Computed values

formula  symmetry  method  remark  result
Li4NiMoO6  C2, monoclinic  r²SCAN+U  -  formation energy -2.05 eV/atom
Ca12Bi4N3S  Im-3m  r²SCAN+rVV10  -  electric field gradient Vzz at Bi -2.49 ×10²¹ V/m²; asymmetry parameter η of the Bi EFG tensor 0.00; Bi quadrupolar coupling magnitude 25.4 MHz; highest NQR transition frequency for Bi 4.23 MHz; electric field gradient Vzz at N -1.94 ×10²¹ V/m²; asymmetry parameter η of the N EFG tensor 0.00
Cu3S2  Cm  r2SCAN  -  L* value 47; a* (CIELAB colour) -9; b* value -1; colour coordinate C* (CIELAB) 9
TbRhIn5  P4/mmm, tetragonal  r2SCAN  -  interband ε2 at 3 eV 13; interband ε2 at 5 eV 6.8
Ta4GaC2P  P-6m2, hexagonal  r2SCAN  -  nearest-neighbour bond length d(Ta–C) 2.18 Å; nearest-neighbour bond length d(Ta–P) 2.54 Å; nearest-neighbour bond length d(Ta–Ga) 2.80 Å
ScPdCuZn  F-43m, cubic  r2SCAN  metallic, and in good metals electrons carry most of the heat  B/G 3.80; longitudinal wave velocity 4.65 km/s; shear wave velocity 2.05 km/s; average sound velocity 2.32 km/s; T_Debye 279 K; κL,min 0.79 W/mK
CaIrGa2Al2  Pmma, orthorhombic  r2SCAN  -  mean atomic volume 18.3 Å³ per atom
TaCu  Pmmn, orthorhombic  r2SCAN  -  formation energy 0.09 eV/atom
MgAg3Ga2  Cmmm, orthorhombic  r2SCAN  -  elastic stiffness C44 19.4 GPa; elastic stiffness C55 21.4 GPa; elastic stiffness C66 42.4 GPa
RbAs2F7  P1, triclinic  r2SCAN  -  per-atom electron population of the occupied Rb(4p) states 6.0; Rb 4p-band center vs. VBM (occupied states) -7.95 eV; per-atom electron population of the occupied As(4s) states 1.5; As 4s-band center vs. VBM (occupied states) -6.29 eV; per-atom electron population of the occupied As(4p) states 1.3; As 4p-band center vs. VBM (occupied states) -3.92 eV
Au4GeBi  F-43m, cubic  r2SCAN  -  Fermi-level DOS including spin-orbit effects 0.43 per eV per atom
C15H8Cl4N2O  P-1, triclinic  r²SCAN+rVV10 shifted to the HSE06 gap  -  direct absorption onset at α = 1 μm⁻¹ 3.34 eV; calculated onset energy in excess of the band gap Eg 0.04 eV; direct absorption onset at α = 10 μm⁻¹ 3.49 eV; direct absorption coefficient at 589 nm 0.00 per μm; ideal PCE at 0.5 μm absorber thickness (direct transitions only) 2.0 %
TiPd9Zn2  P4/mmm, tetragonal  r2SCAN  -  interband ε2 at 3 eV 15; interband ε2 at 5 eV 5.4
SrAg2InSn  Imm2  r2SCAN  -  calculated band gap including spin-orbit coupling 0.00 eV
HfMoAl  Imma, orthorhombic  r2SCAN  -  plasma frequency 4.27 eV; root mean square (RMS) electron velocity on the Fermi surface 4.16 ×10⁵ m/s; product of electrical resistivity ρ and carrier mean free path λ 12.3 ×10⁻¹⁶ Ω m²; min. plasma freq. 4.05 eV; maximum plasma frequency 4.49 eV; resistivity–mean free path product along the best axis 11.5 ×10⁻¹⁶ Ω m²
Y4Al4O11  P1  r2SCAN  -  effective mass of holes at 39° to the b-axis 0.66 mₑ; mh at 39° to the (100) plane normal 1.0 mₑ; m* of holes at 2° from the normal to (001) 48 mₑ